## TiCl4 adsorbed on bare Ni(100), coverage 1.04 per nm², intact
vdW-DF2 results
shortest interfacial Ti-Ni bond, adsorbate Ti to substrate Ni: 2.21 angstrom

## Ti(OMe)4 adsorbed on bare NiAl(110), coverage 1.08 per nm², intact
rev-vdW-DF2 results
shortest interfacial Ti-Ni bond, adsorbate Ti to substrate Ni: 2.31 angstrom